Simulation summary

pentatitanium trisilicide (space group P6₃/mcm, hexagonal), migration of the chlorine interstitial | RPBE on rescaled r2SCAN geometries (remark: not checked against measurements) | migration energy for three-dimensional diffusion excluding zero-point energy: 6.06 eV | energy barrier to diffusion in 3D with zero-point vibrational energy from r2SCAN: 6.04 eV
NbC (space group Fm-3m), N migration by the interstitial mechanism | r2SCAN+rVV10 on rescaled r2SCAN geometries (remark: not checked against measurements; the barrier differs much at the rougher settings that chose the path) | migration energy for three-dimensional diffusion excluding zero-point energy: 1.03 eV | energy barrier to diffusion in 3D with zero-point vibrational energy from r2SCAN: 0.98 eV